First-principles data

We ran DFT (r2SCAN) on CuPd2Ta (Fmmm) and found that its formation energy is -0.32 eV/atom.

We ran MS0 on Ru3AgNi2Pt2 (I4mm) and found that its calculated band gap is 0.00 eV.